Calculations on Al2Mo3Nb3 [#155] with r²SCAN yield a niobium electric field gradient (Vzz) of 9.88 ×10²¹ V/m², a quadrupole asymmetry parameter for niobium of 0.03, an absolute value of the nuclear quadrupole coupling constant of niobium of 76.4 MHz, a highest Nb NQR frequency of 12.7 MHz, a molybdenum electric field gradient (Vzz) of 14.7 ×10²¹ V/m² and a quadrupole asymmetry parameter for molybdenum of 0.04.

With r²SCAN, we obtain for Pt4RhNb [#65] a niobium electric field gradient (Vzz) of -2.41 ×10²¹ V/m², a quadrupole asymmetry parameter for niobium of 0.43, an absolute value of the nuclear quadrupole coupling constant of niobium of 18.7 MHz, a highest Nb NQR frequency of 3.07 MHz, a rhodium electric field gradient (Vzz) of -5.37 ×10²¹ V/m² and a quadrupole asymmetry parameter for rhodium of 0.09.

With r²SCAN, we obtain for CuCoSc [#74] a scandium electric field gradient (Vzz) of 1.06 ×10²¹ V/m², a quadrupole asymmetry parameter for scandium of 0.83, an absolute value of the nuclear quadrupole coupling constant of scandium of 5.65 MHz, a highest Sc NQR frequency of 1.12 MHz, a cobalt electric field gradient (Vzz) of 1.94 ×10²¹ V/m² and a quadrupole asymmetry parameter for cobalt of 0.96.

With r2SCAN+rVV10, we obtain for Au4Cs8HBr3 [#166] a hydrogen electric field gradient (Vzz) of 0.00 ×10²¹ V/m², a bromine electric field gradient (Vzz) of -0.51 ×10²¹ V/m², a quadrupole asymmetry parameter for bromine of 0.85, an absolute value of the nuclear quadrupole coupling constant of bromine of 3.79 MHz and a highest Br NQR frequency of 2.11 MHz.

Calculations on ZrLi2GeS4 [#10] with r²SCAN yield a zirconium electric field gradient (Vzz) of -6.28 ×10²¹ V/m², a quadrupole asymmetry parameter for zirconium of 0.13, an absolute value of the nuclear quadrupole coupling constant of zirconium of 26.7 MHz, a highest Zr NQR frequency of 7.99 MHz, a germanium electric field gradient (Vzz) of 1.65 ×10²¹ V/m² and a quadrupole asymmetry parameter for germanium of 0.23.

Calculations on RuScB2 [#62] with r²SCAN yield a scandium electric field gradient (Vzz) of 1.44 ×10²¹ V/m², a quadrupole asymmetry parameter for scandium of 0.87, an absolute value of the nuclear quadrupole coupling constant of scandium of 7.65 MHz, a highest Sc NQR frequency of 1.50 MHz, a ruthenium electric field gradient (Vzz) of 5.94 ×10²¹ V/m² and a quadrupole asymmetry parameter for ruthenium of 0.68.

Calculations on Sn2Hg3Rb2S8 [#14] with r2SCAN+rVV10 yield a rubidium electric field gradient (Vzz) of 1.86 ×10²¹ V/m², a quadrupole asymmetry parameter for rubidium of 0.39, an absolute value of the nuclear quadrupole coupling constant of rubidium of 6.01 MHz, a highest Rb NQR frequency of 3.08 MHz, a tin electric field gradient (Vzz) of -7.19 ×10²¹ V/m² and a quadrupole asymmetry parameter for tin of 0.86.

Calculations on Ru3VTa2 [#51] with r²SCAN yield a tantalum electric field gradient (Vzz) of 4.56 ×10²¹ V/m², a quadrupole asymmetry parameter for tantalum of 0.55, an absolute value of the nuclear quadrupole coupling constant of tantalum of 350 MHz, a highest Ta NQR frequency of 72.5 MHz, a vanadium electric field gradient (Vzz) of 1.01 ×10²¹ V/m² and a quadrupole asymmetry parameter for vanadium of 0.62.

With r²SCAN, we obtain for Al5Cu3Ca [#63] a calcium electric field gradient (Vzz) of -0.57 ×10²¹ V/m², a quadrupole asymmetry parameter for calcium of 0.05, an absolute value of the nuclear quadrupole coupling constant of calcium of 0.558 MHz and a highest Ca NQR frequency of 0.120 MHz.

With r²SCAN, we obtain for MoP [#62] a molybdenum electric field gradient (Vzz) of 5.50 ×10²¹ V/m², a quadrupole asymmetry parameter for molybdenum of 0.57, an absolute value of the nuclear quadrupole coupling constant of molybdenum of 2.92 MHz, a highest Mo NQR frequency of 0.831 MHz, a phosphorus electric field gradient (Vzz) of -3.39 ×10²¹ V/m² and a quadrupole asymmetry parameter for phosphorus of 0.48.

Calculations on Sn2La6NF [#225] with r2SCAN+rVV10 yield a fluorine electric field gradient (Vzz) of 0.00 ×10²¹ V/m².

With r²SCAN, we obtain for SnAlAu4 [#12] an aluminum electric field gradient (Vzz) of -2.81 ×10²¹ V/m², a quadrupole asymmetry parameter for aluminum of 0.16, an absolute value of the nuclear quadrupole coupling constant of aluminum of 9.95 MHz, a highest Al NQR frequency of 2.97 MHz, a tin electric field gradient (Vzz) of -12.1 ×10²¹ V/m² and a quadrupole asymmetry parameter for tin of 0.66.

With r²SCAN, we obtain for Na4CdUO6 [C2/m] a cadmium electric field gradient (Vzz) of 15.2 ×10²¹ V/m², a quadrupole asymmetry parameter for cadmium of 0.36, a uranium electric field gradient (Vzz) of 8.55 ×10²¹ V/m² and a quadrupole asymmetry parameter for uranium of 0.99.

With r2SCAN+rVV10, we obtain for C7H13IO5 [C2] an iodine electric field gradient (Vzz) of 103 ×10²¹ V/m², a quadrupole asymmetry parameter for iodine of 0.08, an absolute value of the nuclear quadrupole coupling constant of iodine of 1721 MHz and a highest I NQR frequency of 516 MHz.

With r2SCAN+U, we obtain for Ra2CuMnP4O14 [#1] a copper electric field gradient (Vzz) of -17.5 ×10²¹ V/m², a quadrupole asymmetry parameter for copper of 0.07, an absolute value of the nuclear quadrupole coupling constant of copper of 93.0 MHz, a highest Cu NQR frequency of 46.6 MHz, a manganese electric field gradient (Vzz) of 7.47 ×10²¹ V/m² and a quadrupole asymmetry parameter for manganese of 0.20.

With r²SCAN, we obtain for Ga16Rh7Hf6 [#225] a hafnium electric field gradient (Vzz) of 19.1 ×10²¹ V/m², a quadrupole asymmetry parameter for hafnium of 0.00, an absolute value of the nuclear quadrupole coupling constant of hafnium of 1558 MHz and a highest Hf NQR frequency of 334 MHz.